Calculated properties

compound & space group & case & functional & remark & result \\
\hline
Ba$_4$PbAt$_4$ & C2/m & (0 0 1) face, 10.6 Å slab & r2SCAN meta-GGA & - & surface energy 0.10 J/m² \\
TiPdIn intermetallic & - & slab model of the (10$\bar{1}$0) surface, thickness ≈ 8 Å & DFT (PBEsol) & doubtful: the average over energy may be far from the value at the Fermi level itself, and can even change the other way & density of states within about 0.2 eV of the Fermi level 1.205 states/eV per atom \\
Rh$_5$Pt$_2$ intermetallic & I4/mmm & (0 0 1) face, 13.4 Å slab & HSE06 hybrid DFT & - & theoretical band gap 0.00 eV \\
Ni$_6$In$_2$SnSb (nickel indium tin antimonide) & P2 & $\mathrm{Pb_{In}}$ defect (site 2 of 2), 1 of 6 replaced & r2SCAN+rVV10+SOC & - & density of states within about 0.4 eV of the Fermi level 0.578 states/eV per atom \\
Sc$_2$S$_3$ (scandium sulfide) & Fddd & $\mathrm{Ga_{Sc}}$ defect (site 2 of 2), 1 of 16 replaced & SevenNet-l3i5 (machine-learned potential) & - & substitution energy 4.04 eV \\
MgHg$_3$SeTe$_3$ & Cm & - & DFT (PBEsol) & - & volume 32.5 Å³ per atom \\
La6PSb5 & C2/m & - & PET-OMat-S (machine-learned potential) & - & bulk modulus 53 GPa \\
Pb2SnS3 & Immm & (001) surface, 12.4 Å film & HSE12s & - & theoretical smallest direct gap 1.362 eV \\
Sc$_5$GeTe$_4$ & I4/m & (1 0 0) face, 4.6 Å slab & DFT-LDA & - & work function 3.80 eV \\
La$_4$FeOsRh$_2$Si$_8$ & Cm & - & r2SCAN meta-GGA & - & formation energy -0.84 eV per atom \\
MnCoO$_4$ (manganese cobalt oxide) & Imma & $\mathrm{Cr_{Mn}}$ defect, 1 of 4 replaced & r2SCAN meta-GGA & doubtful: the average over energy may be far from the value at the Fermi level itself, and can even change the other way & density of states within about 0.4 eV of the Fermi level 0.280 states/eV per atom; spin polarisation near the Fermi level -32.71 % \\
EuHBr & P4/nmm & (1 0 0) face, 8.1 Å slab & HSE06 hybrid DFT & - & magnetic moment 2.33 μB per atom \\